Simulation summary

Neutral antisite Al on the Cu sublattice in monoclinic CuAl3 (space group C2/m, No. 12) (supercell of 48 atoms, under copper-rich conditions) was studied in r2SCAN (remark: doubtful), where its defect formation energy equals 0.25 eV.
Within AM05, a neutral Zn vacancy in rhombohedral MgZnGe2O6 (space group R3, No. 146) (40-atom simulation cell, with respect to the elemental phases) (remark: doubtful: it includes the strain energy of another functional's geometry) is found to have a defect formation energy of 6.24 eV.
Neutral interstitial Li in trigonal HfSnS4 (space group P-3m1, No. 164) (24-atom simulation cell, with respect to the elemental phases) was studied in PBE+D3(BJ), where its defect formation energy equals -1.84 eV.
Within SevenNet-l3i5 (machine-learned potential), a neutral Li vacancy in cubic LiPdGa2 (space group Fm-3m, No. 225) (32-atom simulation cell, with respect to the elemental phases) is found to have a defect formation energy of 0.25 eV.
Neutral interstitial H in monoclinic TeSe (space group C2, No. 5) (supercell of 36 atoms, under selenium-rich conditions) was studied in PBE (remark: doubtful), where its defect formation energy equals 0.77 eV.
A neutral O vacancy (site 3 of 3) in B-tantala (space group C2/c, No. 15) (supercell of 28 atoms, under tantalum-rich conditions) was studied in r2SCAN, where its defect formation energy equals 2.41 eV.
A neutral N interstitial in D022 VAl3 (space group I4/mmm) (36-atom cell, V-rich) was studied in LDA (remark: doubtful: it includes the strain energy of another functional's geometry), where its defect formation energy equals -1.06 eV.
Neutral antisite Hf on the Ti sublattice in rhombohedral TiHfCN (space group R3m, No. 160) (28-atom simulation cell, with respect to the elemental phases) was studied in MACE-MPA-0 (machine-learned potential), where its defect formation energy equals -0.22 eV.
A neutral Se vacancy in a sheet of Ga2SeS (32-atom simulation cell, with respect to the elemental phases) was studied in LDA (remark: doubtful: it includes the strain energy of another functional's geometry), where its defect formation energy equals 2.86 eV.
A neutral Cu vacancy in monoclinic Cu2GaAlO4 (space group C2/m, No. 12) (+2.4% biaxial (10-10) strain, 32-atom supercell, elemental reference states) was studied in SevenNet-0+D3(BJ) (machine-learned potential), where its defect formation energy equals 1.01 eV.
The neutral Se self-interstitial in trigonal MgZn5Se3Te3 (space group P3m1, No. 156) (36-atom simulation cell, with respect to the elemental phases) was studied in PBEsol, where its defect formation energy equals 0.76 eV.
A neutral Hf vacancy in TiP-type HfP (space group P63/mmc) (32-atom cell, Hf-rich) was studied in PBEsol, where its defect formation energy equals 3.64 eV.
A neutral O vacancy in trigonal CaSbAsO6 (space group P312, No. 149) (27-atom simulation cell, with respect to the elemental phases) was studied in RPBE (remark: doubtful: it includes the strain energy of another functional's geometry), where its defect formation energy equals 3.04 eV.
Neutral interstitial H in tetragonal yttrium orthovanadate (space group I4_1/amd, No. 141) (36-atom simulation cell, with respect to the elemental phases) was studied in PBEsol, where its defect formation energy equals 0.81 eV.
Within r2SCAN, neutral antisite Pd on the Cd sublattice in cubic Li2CdPd (space group Fm-3m, No. 225) (32-atom simulation cell, with respect to the elemental phases) is found to have a defect formation energy of -0.22 eV.
A neutral Hf vacancy in hexagonal HfSiC2 (space group P6_3mc, No. 186) (32-atom simulation cell, with respect to the elemental phases) was studied in PBE (remark: doubtful: it includes the strain energy of another functional's geometry), where its defect formation energy equals 7.16 eV.